Computed values

Within HSE06 ΔSCF, an O atom (bonded to 1 Si at 1.58 Å and 1 Ga at 1.79 Å with an angle of 124°; 4.6 Å from the defect's centre; 0.6 Å into the amorphous SiO2 from the interface) at an O vacancy (charge 0; 1.4 Å into the amorphous SiO2 from the interface) in a stack of SiO2 on (1-100)-oriented GaN (remark: atoms' shifts narrowly missed their lab check; one small model of the interface) is found to have a ΔEB(O 1s) referenced to the average line position inside the a-SiO2 layer without the defect of -1.79 eV.
An O atom (neighbours Ga at 1.89 Å (which has 3 O), Zn at 1.91 Å (4 O), Zn at 2.01 Å (4 O); 3.41 Å from the defect) at an O vacancy holding one H (charge -1; as H on metal; the missing O was bonded to 1 Ga and 3 Zn; nearest metals Ga at 1.7 Å, Zn at 1.9 Å, Zn at 2.1 Å, Zn at 2.3 Å and Ga at 3.5 Å) in amorphous gallium zinc oxide with an atomic Ga:Zn ratio of 1:2 was studied in LAK ΔSCF on r2SCAN geometries (remark: not checked against measurements; a learned potential made the glass; metals trap two of the electrons, and in HSE06 such forms are almost never as stable as charge +1; without the cell's charged background, about 0.2 eV higher per unit of positive charge), where its O 1s core-level binding energy shift relative to the O average in the defect-free film equals -0.77 eV.
Within PBEsol ΔSCF on r2SCAN geometries, a germanium-on-yttrium substitution paired with a fluorine-on-oxygen substitution (Ge(Y)–F(O)) in cubic yttrium oxide (charge +2, on the Y site with 6 O at 2.25 to 2.33 Å, atom: O with 1 Ge at 1.80 Å and 3 Y at 2.41 to 2.46 Å, 1.8 Å from the defect) (remark: such values missed their lab check) is found to have an O 1s BE shift vs. pristine crystal of 1.57 eV.
Within LAK ΔSCF on r2SCAN geometries, an O atom (neighbours Zn at 1.94 Å (which has 4 O), Ga at 1.99 Å (4 O), Zn at 2.09 Å (4 O), In at 2.16 Å (5 O); 2.35 Å from the defect) at an O vacancy holding one H (charge +1; as H on metal; the missing O was bonded to 2 Ga and 2 Zn; nearest metals Ga at 1.8 Å, Ga at 1.9 Å, Zn at 2.5 Å, Zn at 2.7 Å and Zn at 3.3 Å) in amorphous InGaZnO_x (In/Ga/Zn molar ratio 1/1/4) (remark: not checked against measurements; a learned potential made the glass; includes a lasting rearrangement of the glass; without the cell's charged background, about 0.2 eV higher per unit of positive charge) is found to have an O 1s core-level binding energy shift relative to the O average in the defect-free film of 0.42 eV.
An O atom (bonded to 3 Zr at 2.14 to 2.18 Å; 2.4 Å from the defect's centre; 3.9 Å into the amorphous ZrO2 from the electrode's outer plane) at an O vacancy (1.9 Å into the amorphous ZrO2 from the electrode's outer plane) in a stack of TiN(001)/a-ZrO2/TiN(001) (+5.2 O/nm²) was studied in LAK ΔSCF on r2SCAN geometries (remark: atoms' shifts narrowly missed their lab check; one small model of the interface; a lower structure may be missing), where its O 1s core-level shift (CLS) referenced to the same atom in the defect-free cell equals 0.14 eV.
An O atom (bonded to 2 Si at 1.62 to 1.66 Å with an angle of 155°; 2.9 Å from the defect's centre; 0.4 Å into the amorphous SiO2 from the interface) at a Si dangling bond (backed by two O and one Si) with added NH2 (charge 0; 1.7 Å into the amorphous SiO2 from the interface) in a stack of SiO2 on (110) silicon was studied in r2SCAN ΔSCF on HSE06 geometries (remark: atoms' shifts narrowly missed their lab check; one small model of the interface), where its O 1s core-level shift (CLS) referenced to the same atom in the defect-free cell equals 0.13 eV.
Within HSE06 ΔSCF on r2SCAN geometries, an O atom (of a hydroxyl; neighbours Ga at 1.89 Å (which has 5 O), In at 2.27 Å (5 O); H at 0.973 Å; 0.97 Å from the defect) at interstitial H (charge -1; as a hydroxyl; nearest metals Ga at 2.4 Å, Ga at 2.5 Å, In at 2.6 Å, In at 2.7 Å and Zn at 3.2 Å) in amorphous In-Ga-Zn oxide (In:Ga:Zn = 3:1:2) (remark: a learned potential made the glass; it may ionize in a larger cell; metals trap two of the electrons, and in HSE06 such forms are almost never as stable as charge +1; without the cell's charged background, about 0.2 eV higher per unit of positive charge) is found to have an O 1s core-level binding energy shift relative to the O average in the defect-free film of 1.44 eV.
Within HSE06 ΔSCF on r2SCAN+rVV10 geometries, an O atom (in ClCrO2; bonded to Cr; accepting an H bond from O; one of 2 alike) of the adsorbed product of the step O-H* + CrO2Cl2 → O-CrO2Cl* + HCl on (101) surface of α-cristobalite SiO2 with a single-silanol density of 4.9 nm⁻² (coverage 0.61 per nm²) (remark: not checked against measurements; the product may have lower forms; less sure, as electrons probably drifted into a level that the hole pulls down) is found to have a ΔBE(O 1s) vs. O bonded to Cr in CrO2Cl2(g) of -0.85 eV.
Within LAK ΔSCF on r2SCAN geometries, an O atom (neighbours Zn at 1.98 Å (which has 4 O), Zn at 2.05 Å (4 O), Zn at 2.05 Å (4 O), In at 2.22 Å (5 O); 2.46 Å from the defect) at an O vacancy (charge +2; the missing O was bonded to 1 In and 3 Zn; nearest metals Zn at 2.2 Å, In at 2.3 Å, Zn at 2.3 Å, Zn at 2.5 Å and Zn at 3.3 Å) in amorphous indium zinc oxide with an atomic In:Zn ratio of 1:5 (remark: not checked against measurements; a learned potential made the glass; without the cell's charged background, about 0.2 eV higher per unit of positive charge) is found to have an O 1s core-level binding energy shift relative to the O average in the defect-free film of 0.38 eV.
A hydroxyl's O at interstitial H (charge +1) in low-density a-InGaZnO4 model with ρ = 4.75 g·cm⁻³ was studied in LAK ΔSCF on r2SCAN geometries (remark: a learned potential made the glass; without the cell's charged background, about 0.2 eV higher per unit of positive charge; some sites aren't minima in HSE06; some sites include a lasting rearrangement of the glass), where its mean O 1s core-level binding-energy shift over 33 sites (relative to the O mean in the defect-free film) equals 1.83 eV, its Eb(O 1s, lowest of 33 sites) − Eb(O 1s, defect-free film mean) equals 1.04 eV and its ΔBE(O 1s) relative to the O mean in the defect-free film (max of 33 sites) equals 2.44 eV.
Within r2SCAN ΔSCF, an O atom (neighbours Ga at 1.90 Å (which has 4 O), Ga at 1.90 Å (4 O), Ga at 1.95 Å (4 O); 2.37 Å from the defect) at an O vacancy (charge +2; the missing O was bonded to 2 Ga and 2 Zn; nearest metals Ga at 2.2 Å, Zn at 2.4 Å, Ga at 2.4 Å, Zn at 2.7 Å and Zn at 2.8 Å) in amorphous gallium zinc oxide with an atomic Ga:Zn ratio of 2:1 (remark: not checked against measurements; a learned potential made the glass; without the cell's charged background, about 0.2 eV higher per unit of positive charge) is found to have an O 1s core-level binding energy shift relative to the O average in the defect-free film of 0.59 eV.
Within r2SCAN ΔSCF, an O atom (neighbours Zn at 1.92 Å (which has 5 O), In at 2.08 Å (5 O), In at 2.33 Å (6 O), In at 2.34 Å (3 O); 3.54 Å from the defect) at an O vacancy with one H 2.1 Å away (charge -1; as H on metal; the missing O was bonded to 3 In and 1 Zn; the metals nearest to the vacant site are In at 1.6 Å, In at 1.8 Å, Zn at 2.4 Å, In at 2.8 Å and In at 3.5 Å) in amorphous InGaZnO_x (In/Ga/Zn molar ratio 10/1/1) (remark: not checked against measurements; a learned potential made the glass; it may ionize in a larger cell; metals trap two of the electrons, and in HSE06 such forms are almost never as stable as charge +1; without the cell's charged background, about 0.2 eV higher per unit of positive charge) is found to have an O 1s core-level binding energy shift relative to the O average in the defect-free film of -0.39 eV.
An O atom (bonded to 1 H at 0.96 Å and 3 Ga at 1.95 to 2.22 Å; bonded to the added H; 3.2 Å into the β-Ga2O3 from the interface) at interstitial H (charge +1; 4.0 Å into the β-Ga2O3 from the interface) in a stack of β-phase Ga2O3(-201) with an amorphous Al2O3 overlayer was studied in PBEsol ΔSCF on HSE06 geometries (remark: atoms' shifts narrowly missed their lab check; one small model of the interface; the glass has partly ordered), where its ΔBE of the O 1s level relative to the mean β-Ga2O3 line without the defect equals 2.09 eV, its initial-state part of the O 1s shift (relative to the mean line inside the β-Ga2O3 without the defect) equals 1.55 eV and its final-state (screening) part of the O 1s shift (relative to the mean line inside the β-Ga2O3 without the defect) equals 0.54 eV.
Within PBEsol ΔSCF on r2SCAN geometries, a hafnium-on-lanthanum substitution (Hf(La)) in A-type lanthanum oxide (charge +1, on the O site with 4 La at 2.37 to 2.45 Å, atom: O with 1 Hf at 2.17 Å and 4 La at 2.61 to 2.87 Å, 2.2 Å from the defect) (remark: such values missed their lab check) is found to have an oxygen 1s core-electron binding energy minus its value at the same site in the defect-free lattice of 0.48 eV and an O 1s XPS chemical shift vs. the mean of all oxygen sites in the defect-free crystal of 0.23 eV.
Within r2SCAN ΔSCF on HSE06 geometries, an O atom (bonded to 1 H at 0.97 Å and 2 Ga at 1.83 to 1.99 Å; bonded to the added H; 3.1 Å into the amorphous InGa3Zn2O8 from the interface) at Sn on Ga's site with added H (charge +2; 2.3 Å into the amorphous InGa3Zn2O8 from the interface) in a stack of amorphous HfO2 on amorphous InGa3Zn2O8 (remark: atoms' shifts narrowly missed their lab check; one small model of the interface; includes a wider rearrangement of the stack; atoms move off their sites) is found to have a ΔEB(O 1s) referenced to the average line position inside the a-InGa3Zn2O8 layer without the defect of 1.39 eV.
Within PBEsol ΔSCF on HSE06 geometries, an O atom (bonded to 3 Zr at 2.07 to 2.19 Å; 1.6 Å from the defect's centre; 2.6 Å into the amorphous ZrO2 from the interface) at an O vacancy (charge +2; 4.1 Å into the amorphous ZrO2 from the interface) in a stack of amorphous Al2O3 with an amorphous ZrO2 overlayer (remark: atoms' shifts narrowly missed their lab check; one small model of the interface; includes a wider rearrangement of the stack) is found to have an O 1s core-level shift (CLS) referenced to the same atom in the defect-free cell of 0.31 eV, an initial-state contribution to the O 1s core-level shift relative to the same atom without the defect of 0.32 eV and a core-hole screening contribution to the O 1s shift with respect to the same atom in the absence of the defect of -0.01 eV.
An O atom (bonded to 1 O at 1.45 Å and 2 Hf at 2.05 to 2.23 Å; bonded to the added O; 0.9 Å into the amorphous HfO2 from the interface) at interstitial O (charge 0; 1.0 Å into the amorphous HfO2 from the interface) in a stack of amorphous In3GaZn2O8 with an amorphous HfO2 overlayer was studied in HSE06 ΔSCF (remark: atoms' shifts narrowly missed their lab check; one small model of the interface), where its O 1s core-level shift (CLS) referenced to the same atom in the defect-free cell equals 2.48 eV.
An O atom (neighbours Zn at 2.12 Å (which has 5 O), In at 2.13 Å (5 O), In at 2.14 Å (5 O), In at 2.21 Å (5 O); 2.67 Å from the defect) at interstitial H (charge -1; as H on metal; nearest metals In at 1.9 Å, In at 1.9 Å, In at 3.2 Å, In at 3.2 Å and In at 3.5 Å) in amorphous indium zinc oxide with an atomic In:Zn ratio of 5:1 was studied in LAK ΔSCF on r2SCAN geometries (remark: not checked against measurements; a learned potential made the glass; usually not the lowest form at this charge; includes a lasting rearrangement of the glass; without the cell's charged background, about 0.2 eV higher per unit of positive charge), where its O 1s core-level binding energy shift relative to the O average in the defect-free film equals -0.05 eV.
An O atom (bonded to 1 Ga at 1.84 Å and 2 Zn at 1.89 to 1.92 Å; 2.7 Å from the defect's centre; 1.4 Å into the amorphous InGa3Zn2O8 from the interface) at a Ga vacancy with added H (charge -2; 1.6 Å into the amorphous InGa3Zn2O8 from the interface) in a stack of amorphous InGa3Zn2O8 with an amorphous Al2O3 overlayer was studied in PBEsol ΔSCF on HSE06 geometries (remark: atoms' shifts narrowly missed their lab check; one small model of the interface; includes a wider rearrangement of the stack; atoms move off their sites), where its ΔEB(O 1s) referenced to the average line position inside the a-InGa3Zn2O8 layer without the defect equals -1.24 eV, its initial-state O 1s CLS vs. the mean line of the defect-free a-InGa3Zn2O8 interior equals -1.41 eV and its final-state contribution to the O 1s core-level shift relative to the mean line inside defect-free amorphous InGa3Zn2O8 equals 0.17 eV.
An O atom (bonded to 1 Hf at 2.10 Å and 3 Mo at 2.11 to 2.29 Å; 2.2 Å from the defect's centre; 1.5 Å into the monoclinic HfO2(010) from the electrode's outer plane) at an O vacancy (1.7 Å into the monoclinic HfO2(010) from the electrode's outer plane) in a stack of monoclinic HfO2(010) between Mo(110) electrodes with 5.6 more O per nm² was studied in PBEsol ΔSCF on r2SCAN geometries (remark: atoms' shifts narrowly missed their lab check; one small model of the interface), where its O 1s core-level shift (CLS) referenced to the same atom in the defect-free cell equals 0.18 eV, its initial-state contribution to the O 1s core-level shift relative to the same atom without the defect equals 0.16 eV and its core-hole screening contribution to the O 1s shift with respect to the same atom in the absence of the defect equals 0.02 eV.
Within HSE06 ΔSCF, an O atom (bonded to 3 Si at 1.84 to 1.86 Å; 0.3 Å from the defect's centre; 2.5 Å into the 4H-SiC from the interface) at a C vacancy (charge +2; 2.2 Å into the 4H-SiC from the interface) in a stack of SiO2/4H-SiC(11-20) stack (remark: atoms' shifts narrowly missed their lab check; one small model of the interface; atoms move off their sites) is found to have an O 1s core-level shift (CLS) referenced to the same atom in the defect-free cell of 2.38 eV.
An O atom (bonded to 2 Si at 1.63 to 1.70 Å with an angle of 132°; 1.6 Å from the defect's centre; 0.7 Å into the amorphous Si3N4 from the interface) at a regular Si atom (as a self-trapping site) (charge -2; 1.0 Å into the amorphous Si3N4 from the interface) in a stack of Si3N4 capped with SiO2 was studied in HSE06 ΔSCF (remark: atoms' shifts narrowly missed their lab check; one small model of the interface; a lower structure may be missing; includes this model's interface dipole), where its ΔEB(O 1s) referenced to the average line position inside the a-SiO2 layer without the defect equals -2.49 eV.
An O atom (bonded to 1 Si at 1.63 Å and 2 In at 2.10 to 2.47 Å; 2.9 Å from the defect's centre; 1.5 Å into the amorphous InGaZnO4 from the interface) at an O vacancy with added N (charge 0; spin moment 1 μB; 1.3 Å into the amorphous InGaZnO4 from the interface) in a stack of amorphous SiO2 on amorphous InGaZnO4 was studied in r2SCAN ΔSCF on HSE06 geometries (remark: atoms' shifts narrowly missed their lab check; one small model of the interface; the mean of any spin-split line), where its O 1s core-level shift (CLS) referenced to the same atom in the defect-free cell equals -0.25 eV.
An yttrium-on-tin substitution paired with an indium-on-tin substitution (Y(Sn)–In(Sn)) in alpha-tin monoxide in P4/nmm, #129 (charge 0, atom: O with 3 Sn at 2.20 to 2.21 Å and 1 In at 2.34 Å, 2.3 Å from the defect) was studied in HSE06 ΔSCF on r2SCAN geometries (remark: such values missed their lab check), where its O 1s BE shift vs. pristine crystal equals -0.14 eV.
Within r2SCAN ΔSCF on HSE06 geometries, an O atom (bonded to 2 Si at 1.58 to 1.70 Å with an angle of 133°; 3.1 Å from the defect's centre; 2.8 Å into the amorphous SiO2 from the interface) at an O vacancy with added 2 F (charge -2; 0.2 Å into the amorphous SiO2 from the interface) in a stack of m-HfO2(001) on a-SiO2 (remark: atoms' shifts narrowly missed their lab check; one small model of the interface; atoms move off their sites; includes this model's interface dipole) is found to have an O 1s XPS chemical shift from the mean line inside the monoclinic HfO2 layer of the defect-free stack of -0.60 eV.
An O atom (bonded to 1 Al at 1.76 Å, 1 Ga at 1.81 Å and 1 Zn at 2.04 Å; 4.7 Å from the defect's centre; 0.1 Å into the amorphous InGaZnO4 from the interface) at an O vacancy (charge 0; 0.2 Å into the amorphous InGaZnO4 from the interface) in a stack of amorphous InGaZnO4 with an amorphous Al2O3 overlayer was studied in r2SCAN ΔSCF on HSE06 geometries (remark: atoms' shifts narrowly missed their lab check; one small model of the interface), where its ΔEB(O 1s) referenced to the average line position inside the a-InGaZnO4 layer without the defect equals 0.42 eV.
Within PBEsol ΔSCF on r2SCAN geometries, a lanthanum-on-zirconium substitution paired with a fluorine-on-oxygen substitution (La(Zr)–F(O)) in monoclinic zirconia (charge 0, on the O site with 3 Zr at 2.05 to 2.16 Å, atom: O with 2 Zr at 1.99 to 2.11 Å and 1 La at 2.25 Å, 2.3 Å from the defect) (remark: such values missed their lab check) is found to have an oxygen 1s core-electron binding energy minus its value at the same site in the defect-free lattice of -0.29 eV and an O 1s XPS chemical shift vs. the mean of all oxygen sites in the defect-free crystal of -0.51 eV.
Within PBEsol ΔSCF on HSE06+D3(BJ) geometries, an O atom (bonded to 3 Hf at 1.99 to 2.12 Å; 3.9 Å from the defect's centre; 3.3 Å into the amorphous HfO2 from the interface) at an O vacancy (charge +2; 2.1 Å into the amorphous HfO2 from the interface) in a stack of amorphous HfO2 on single-layer WS2 (remark: atoms' shifts narrowly missed their lab check; one small model of the interface; includes a wider rearrangement of the stack) is found to have an O 1s core-level shift (CLS) referenced to the same atom in the defect-free cell of 0.96 eV, an initial-state contribution to the O 1s core-level shift relative to the same atom without the defect of 0.88 eV and a core-hole screening contribution to the O 1s shift with respect to the same atom in the absence of the defect of 0.08 eV.
An O atom (bonded to 2 Si at 1.63 to 1.64 Å with an angle of 130°; 0.2 Å from the defect's centre; 3.2 Å into the amorphous Si4O5N2 from the interface) at an N vacancy (charge 0; spin moment 1 μB; 3.0 Å into the amorphous Si4O5N2 from the interface) in a stack of Si4O5N2 on (001) silicon was studied in HSE06 ΔSCF (remark: atoms' shifts narrowly missed their lab check; one small model of the interface; the mean of any spin-split line; atoms move off their sites), where its O 1s core-level shift (CLS) referenced to the same atom in the defect-free cell equals 0.24 eV.
Within LAK ΔSCF on r2SCAN geometries, an O atom (neighbours Zn at 1.92 Å (which has 3 O), Zn at 1.96 Å (4 O), Zn at 2.03 Å (3 O), In at 2.35 Å (5 O); 2.66 Å from the defect) at an O vacancy (charge 0; the missing O was bonded to 1 Ga and 3 Zn; nearest metals Zn at 1.4 Å, Ga at 1.6 Å, Zn at 2.4 Å, Zn at 2.6 Å and Zn at 3.3 Å) in amorphous InGaZnO_x (In/Ga/Zn molar ratio 1/3/6) (remark: not checked against measurements; a learned potential made the glass; includes a lasting rearrangement of the glass) is found to have an O 1s core-level binding energy shift relative to the O average in the defect-free film of -0.23 eV.
Within r2SCAN ΔSCF, an O atom (bonded to 3 Hf at 2.01 to 2.12 Å; 2.6 Å from the defect's centre; 3.5 Å into the monoclinic HfO2(001) from the electrode's outer plane) at interstitial O (1.9 Å into the monoclinic HfO2(001) from the electrode's outer plane) in a stack of monoclinic HfO2(001) sandwiched between Ti3AlC(001) electrodes (remark: atoms' shifts narrowly missed their lab check; one small model of the interface; the stack's own moments are left out; the shift's zero is unsure by a few tenths of an eV) is found to have an O 1s binding energy shift referenced to the average in defect-free monoclinic HfO2(001) at 3–5.5 Å from the metal of -0.48 eV.
Within r2SCAN ΔSCF on r2SCAN+rVV10 geometries, an O atom (bonded to C and Ru, and to Mo of the surface; one of 3 alike) of intact adsorbed Ru(acac)3 on adsorbate-free Mo(110) (coverage 0.65 per nm²) (remark: not checked against measurements; partly dissociated, with a bond stretched by over 18%; at best metastable, as a reacted form is lower) is found to have an O 1s BE shift from O with 2 bonded H neighbors in H2O vapor (WF of the adsorbate-free surface added) of -3.74 eV, an O 1s binding-energy shift excluding final-state relaxation, with the pre-adsorption surface work function added (reference: O bonded to 2 H in gas-phase H2O) of 1.69 eV and a final-state (FS) term of the O 1s CLS (ref. O bound to 2 H in H2O gas, adsorbate-free surface WF added) of -5.43 eV.